DFT results

Within DFT-HSE06, Zn2P2S6 (space group C2/c) is found to have a theoretical smallest direct gap of 3.77 eV.
TiV5W3Ag(001) (space group Pmma) was studied in DFT-r2SCAN, where its surface energy equals 1.12 J/m^2.
CsZr3CoP2S2 (space group R-3m) was studied in DFT-PBEsol, where its volumetric mass density equals 5.61 g/cm³, its energy relative to competing phases equals 23 meV atom⁻¹ and its total density of states (TDOS) at EF equals 0.26 per eV per atom.
Within r2SCAN+rVV10, Cs3Li2CuTe3(001) (space group Cmme) is found to have an IE (semilocal DFT) of 1.69 eV and an electron affinity (semilocal DFT) of 0.22 eV.
Within DFT-r2SCAN, Th2TaVN6 (space group P21/c) is found to have a volumetric mass density of 10.49 g/cm³, an energy relative to competing phases of 47 meV atom⁻¹ and an E_coh of 6.88 eV atom⁻¹.
The (311) surface of Cs3Ga7Si6Sb4 (space group F-43m) was studied in r2SCAN+rVV10 (remark: may be polar), where its surface energy equals 0.70 J/m^2.
Within DFT-r2SCAN, Sc4TaC4(0001) (space group R-3m) is found to have a work function Φ of 3.76 eV.
The (103) surface of V32N3 (space group P2/m) was studied in DFT-r2SCAN, where its surface energy equals 2.89 J/m^2.
Within r2SCAN+rVV10, ditungsten trinitride (space group P63/mmc) is found to have a theoretical bandgap energy of 0.00 eV.
Ni2ReTe6 (space group P-31m) was studied in DFT (LDA), where its shear modulus of elasticity equals 26 GPa and its Young's modulus equals 68 GPa.
uranyl metavanadate (space group Pnma) was studied in DFT-r2SCAN, where its volumetric mass density equals 4.21 g/cm³, its energy relative to competing phases equals -22 meV atom⁻¹ and its E_coh equals 6.19 eV atom⁻¹. Measurements on it find a density of 4.43 g/cm³ (orthorhombic, experimental density).
Within DFT-r2SCAN, the (11-1) surface of TlMgB5O10 (space group P21/c) is found to have a surface energy of 0.89 J/m^2.